- orthorhombic GeGa₂O₄ [Ama2], tin substituting for gallium, 1 of 12 replaced: SOGGA total spin moment per cell 0.999 μ_B, largest atomic spin magnetic moment 0.270 μ_B
- hexagonal Ge₃SiC₄ [P6̄m2], neutral germanium vacancy (site 1 of 2), supercell size: 32 atoms: r2SCAN+D3(BJ) total spin moment per cell 4 μ_B, largest atomic spin magnetic moment 0.816 μ_B
- InVO₄-V, beryllium substituting for indium, 1 of 4 replaced: PBEsol+U+SOC total spin moment per cell 1 μ_B, largest atomic spin magnetic moment 0.509 μ_B, largest single-atom μ_orb (magnitude) 0.003 μ_B
- orthorhombic KNaAu₂Se₂ [Amm2], neutral selenium-on-gold antisite, supercell size: 24 atoms: mBEEF total spin moment per cell 1 μ_B, largest atomic spin magnetic moment 0.211 μ_B
- Mg2RuFeO6 [R3], neutral Ru-on-Fe antisite, 40-atom cell: SCAN+rVV10 (remark: doubtful) total spin moment per cell 28 μ_B
- tetragonal Fe₂PtNi [I4/mmm], neutral platinum vacancy, supercell size: 32 atoms: HISS (remark: doubtful) total spin moment per cell 59.48 μ_B
- Cd5S3Te2 [Cm], As substituting for S (site 2 of 3), 1 in 9: HISS (remark: doubtful: the k-mesh, or the interpolation on it, may be too coarse) total spin moment per cell 0.000 μ_B
- K2CdSnS4 [C2], neutral K interstitial, 32-atom cell: GGA-PBEsol (remark: doubtful: the moment doesn't fit the electron count, so bands are partly filled on this k-mesh) total spin moment per cell 0.750 μ_B, largest atomic spin magnetic moment 0.137 μ_B
- Ba3CaFe2O9 [P-3m1], neutral Ca-on-Fe antisite, 30-atom cell: r2SCAN+rVV10 (remark: doubtful: the moment doesn't fit the electron count, so bands are partly filled on this k-mesh) total spin moment per cell 2.25 μ_B, largest atomic spin magnetic moment 2.362 μ_B
- triclinic K₂Sb₂SeTe₃ [P1], neutral selenium-on-antimony antisite (site 1 of 2), supercell size: 32 atoms: LDA (remark: doubtful) total spin moment per cell 0.000 μ_B, largest atomic spin magnetic moment 0.000 μ_B
- monoclinic Al₂Ti₂GeO₉ [C2/m], hydrogen substituting for oxygen (site 3 of 7), 1 of 18 replaced: r2SCAN+D3(BJ) (remark: doubtful) total spin moment per cell 0.500 μ_B, largest atomic spin magnetic moment 0.145 μ_B
- tetradymite (Bi2Te2S) [R-3m], Gd substituting for Bi, 1 in 14: rVV10 total spin moment per cell 7 μ_B, largest atomic spin magnetic moment 6.878 μ_B